{"formula": "SiH adsorbed on Si-terminated MnP-type RhSi(011) (axes b < a < c)", "xc": "rev-vdW-DF2", "shortest bond from adsorbate Si to surface Rh [Å]": 2.44, "shortest bond from adsorbate Si to surface Si [Å]": 2.47, "Si-H bond length within the adsorbate [Å]": 1.50}
{"formula": "SiH3 adsorbed on Cl-precovered Rh(111) with 6.0 Cl atoms per nm²", "case": "1.01 nm² of surface per periodic cell", "xc": "rev-vdW-DF2", "remark": "a bond is so stretched that an adsorbate may be little more than its pieces; an adsorbed state may be short-lived", "shortest bond from adsorbate Si to surface Rh [Å]": 2.28, "shortest bond from adsorbate H to surface Rh [Å]": 1.61, "Si-H bond length within the adsorbate [Å]": 1.49}